First-principles data

ZnInGaO4 (R3m), substitutional Ti on the In site, ordered structure, +1 charge state
functional: HSE06
remark: its small supercell probably lowers the symmetry
distance from Ti to O (the 3 nearest O): 1.96 Å
stretching force constant between Ti and O (the 3 nearest O): 3.7 eV/Å²
distance from Ti to O (the 4th to 5th nearest O): 2.06 Å
stretching force constant between Ti and O (the 4th to 5th nearest O): 0.4 eV/Å²
distance from Ti to O (the 6th nearest O): 2.08 Å
stretching force constant between Ti and O (the 6th nearest O): -0.1 eV/Å²